First-principles data

| compound | system | method | remark | ΔH$_{rxn}$(298 K) [eV] |
|---|---|---|---|---|
| the reaction Co(Me-amd)2(g) + 7 CH3CH2OH(g) → Co(s) + 7 CH3CHO(g) + 2 N2(g) + 8 CH4(g) | Me-amd: N,N'-dimethylacetamidinate | ωB97M-V with measured sublimation enthalpies | this method missed its lab check | -2.46 |
| the reaction Ir(C2H4)2(acac)(g) + 7 O3(g) → Ir(s) + 9 CO(g) + 15/2 H2(g) + 7 O2(g) | acac: acetylacetonate | ωB97M-V with measured sublimation enthalpies | this method missed its lab check | -20.52 |
| the reaction Co(Me-amd)2(g) + 2 SiH4(g) → CoSi2(s) + 2 CH3CHNCH3(g) + 2 HCN(g) + 5 H2(g) | Me-amd: N,N'-dimethylacetamidinate | ωB97M-V with measured sublimation enthalpies and rev-vdW-DF2's formation energy of the solid | this method missed its lab check | 0.33 |
| reaction 5 MoH2Cp2(g) + 3/2 Si2Cl6(g) + 29/2 H2(g) → Mo5Si3(s) + 5 CpH(g) + 25/2 C2H4(g) + 9 HCl(g) | - | ωB97M-V with measured sublimation enthalpies and rev-vdW-DF2's formation energy of the solid | this method missed its lab check | 1.27 |
| the reaction Cu(acac)2(g) + Zn(C2H5)2(g) → Cu(s) + Zn(g) + Hacac(g) + CH3C(CH2)OH(g) + CH2CO(g) + 2 C2H4(g) | Hacac: acetylacetone (enol), acac: acetylacetonate | ωB97M(2) with measured sublimation enthalpies | the same calculation in ωB97M-V missed its lab check | 2.92 |
| reaction Pt(CH2CHCH2)2(g) → Pt(s) + 2 CH2CCH2(g) + H2(g) | - | ωB97M-V with measured sublimation enthalpies | this method missed its lab check | 1.21 |
| reaction 2 NiCp(NO)(g) + SiCl4(g) + 8 H2(g) → Ni2Si(s) + 2 CpH(g) + 4 HCl(g) + 2 NH3(g) + 2 H2O(g) | - | CCSD(T) with measured sublimation enthalpies and rev-vdW-DF2's formation energy of the solid | - | -5.01 |
| reaction Ni(Me-amd)2(g) + Si2H6(g) → NiSi2(s) + 2 HMe-amd(g) + 2 H2(g) | HMe-amd: N,N'-dimethylacetamidine, Me-amd: N,N'-dimethylacetamidinate | CCSD(T) with measured sublimation enthalpies and rev-vdW-DF2's formation energy of the solid | - | -2.63 |